Computed values

ZrGa2-type Al₂Ti by v2-sregTM → reflectance at 589 nm 56.17 %, refractive index at 589 nm 3.132, extinction coefficient at 589 nm 3.393, refractive index at 193 nm 1.183, extinction coefficient at 193 nm 3.166
hexagonal intermetallic BaMg₆Ag₄ [#187], +6.75% shear, axes [112̄0] and [0001] by DFT-HSE06 → calculated band gap 0.00 eV